Q: What does DFT (PBEsol) give for ZrTiSi$_2$ (Pmmm)?
A: The formation energy is -0.60 eV per atom.

Q: What does DFT-LDA give for TiPtSi$_2$ (Cmcm)?
A: The density of states within about 0.4 eV of the Fermi level is 0.367 states/eV per atom.

Task: estimate the DFT (PBEsol) result for TaTeSe$_3$ (Ama2).
Answer: computed band gap 0.00 eV

Q: What does DFT-LDA give for Y$_2$SnGe (C2/m) (superlattice, 2/2 stacking) (remark: doubtful: it includes the strain energy of another functional's geometry)?
A: The formation energy is -0.88 eV per atom.

Q: What does r²SCAN+D3(BJ) give for HfZrSSe3 (Pm)?
A: The hole mass (harmonic mean over directions) is 0.355 m_e and the median energy of the optical transitions is 3.638 eV.

Task: estimate the DFT (PBEsol) result for Cu$_2$InAlS$_2$Se$_2$ (P1).
Answer: hole mass (harmonic mean over directions) 0.384 m_e

Task: estimate the r2SCAN meta-GGA result for Ti3Ge (Pm-3n).
Answer: volume 16.0 Å³ per atom

Q: What does LAK give for IrPtSi2 (Pmc21) (1 + 1 superlattice)?
A: The density of states within about 0.4 eV of the Fermi level is 0.142 states/eV per atom.